{"formula": "InGaSe2", "case": "sheet, +2.25% biaxial strain in its plane", "xc": "LAK", "remark": "doubtful", "VBM depth below vacuum [eV]": 6.11}
{"formula": "SnSb2Se2Te2", "case": "isolated sheet", "xc": "DFT (LDA)", "remark": "doubtful", "VBM depth below vacuum [eV]": 4.84}
{"formula": "Mo2S3Se", "case": "sheet", "xc": "DFT (PBE)", "remark": "doubtful", "VBM depth below vacuum [eV]": 5.52}
{"formula": "Sn2GeCdO4", "case": "isolated sheet, with the lattice vectors of Sn2GeZnO4", "xc": "DFT (PBEsol)", "remark": "doubtful", "VBM depth below vacuum [eV]": 4.43}
{"formula": "HfSe2", "case": "isolated sheet", "xc": "HSEsol", "VBM depth below vacuum [eV]": 6.18}
{"formula": "GeSb2Se2Te2", "case": "isolated sheet, uniaxial strain of +1.5% parallel to the shortest primitive vector, no Poisson relaxation", "xc": "rVV10", "remark": "doubtful", "VBM depth below vacuum [eV]": 6.00}
{"formula": "WSSe", "case": "isolated sheet, +4% uniaxial strain along the shortest lattice vector", "xc": "vdW-DF-C09", "VBM depth below vacuum [eV]": 5.55}
{"formula": "PtSnZr2S8", "case": "isolated sheet", "xc": "DFT (PBE)", "VBM depth below vacuum [eV]": 6.41}
{"formula": "ZrSSe", "case": "isolated sheet, +1% in-plane biaxial strain", "xc": "DFT (PBEsol)", "remark": "doubtful", "VBM depth below vacuum [eV]": 5.90}
{"formula": "GaSe", "case": "isolated sheet, +1% in-plane biaxial strain", "xc": "HSE06@PBE", "VBM depth below vacuum [eV]": 6.25}
{"formula": "Sb4Se5S", "case": "isolated sheet, +1.6% in-plane uniaxial strain perpendicular to the shortest lattice vector, other dimensions fixed", "xc": "PBE0@PBE", "VBM depth below vacuum [eV]": 6.33}
{"formula": "SnGeSb4Te8", "case": "isolated sheet, uniaxial strain of +1.6% in the sheet plane, transverse to the shortest primitive vector", "xc": "PBE+D3(BJ)", "remark": "doubtful: the k-points may have missed a band edge, or a crossing of bands", "VBM depth below vacuum [eV]": 4.88}
{"formula": "InS", "case": "isolated sheet", "xc": "DFT (PBEsol)", "VBM depth below vacuum [eV]": 6.40}
{"formula": "TiZr2S6", "case": "sheet, -1.2% uniaxial strain in its plane, at right angles to a shortest lattice vector", "xc": "DFT (PBEsol)", "VBM depth below vacuum [eV]": 6.07}
{"formula": "Bi3SbTe6", "case": "isolated sheet, +1.5% in-plane biaxial strain", "xc": "PBE+D3(BJ)", "remark": "doubtful", "VBM depth below vacuum [eV]": 4.51}
{"formula": "CrCoCl6", "case": "isolated sheet, uniaxial strain of +4% parallel to the shortest primitive vector, no Poisson relaxation", "xc": "DFT (LDA)", "VBM depth below vacuum [eV]": 6.38}
{"formula": "PbI2", "case": "isolated sheet", "xc": "DFT (PBE)", "VBM depth below vacuum [eV]": 6.38}
{"formula": "BiSbS3", "case": "isolated sheet", "xc": "HSEsol", "VBM depth below vacuum [eV]": 6.40}
{"formula": "SnPtS4", "case": "sheet, on the lattice of SnPtSe4", "xc": "DFT (r2SCAN)", "VBM depth below vacuum [eV]": 6.63}
{"formula": "PbSe", "case": "isolated sheet", "xc": "DFT (r2SCAN)", "VBM depth below vacuum [eV]": 4.60}
{"formula": "TlI", "case": "isolated sheet, +6% in-plane biaxial strain", "xc": "r²SCAN+rVV10", "VBM depth below vacuum [eV]": 5.85}
{"formula": "Hf2ZrS2Se4", "case": "sheet, +2% biaxial strain in its plane", "xc": "DFT (LDA)", "VBM depth below vacuum [eV]": 6.09}
{"formula": "Sb2SeTe2", "case": "sheet, -3% biaxial strain in its plane", "xc": "hybrid DFT (HSE06)", "remark": "doubtful", "VBM depth below vacuum [eV]": 4.68}
{"formula": "Sb4S3SeTe2", "case": "isolated sheet, +1% uniaxial strain along the shortest lattice vector", "xc": "SCAN", "remark": "doubtful", "VBM depth below vacuum [eV]": 5.33}
{"formula": "HfS2", "case": "isolated sheet, with the lattice vectors of TaS2", "xc": "DFT (PBE)", "VBM depth below vacuum [eV]": 5.66}
{"formula": "ReVS4", "case": "isolated sheet", "xc": "hybrid DFT (HSE06)", "VBM depth below vacuum [eV]": 6.10}
{"formula": "ZrS2", "case": "isolated sheet, -1.5% in-plane biaxial strain", "xc": "DFT (PBEsol)", "VBM depth below vacuum [eV]": 6.84}
{"formula": "GaIn4AlS6", "case": "isolated sheet, with the lattice vectors of AlIn4GaSe6", "xc": "DFT (PBE)", "remark": "doubtful", "VBM depth below vacuum [eV]": 5.97}
{"formula": "PdS2", "case": "isolated sheet", "xc": "HSE06@PBE", "VBM depth below vacuum [eV]": 6.26}
{"formula": "Bi3SbS3Te3", "case": "isolated sheet", "xc": "HSE06@PBE", "remark": "doubtful", "VBM depth below vacuum [eV]": 6.00}
{"formula": "YSnSbS4", "case": "sheet, on the lattice of ScSnSbS4", "xc": "AM05", "remark": "doubtful", "VBM depth below vacuum [eV]": 5.39}
{"formula": "ZnHgBr4", "case": "isolated sheet", "xc": "DFT (PBE)", "VBM depth below vacuum [eV]": 6.82}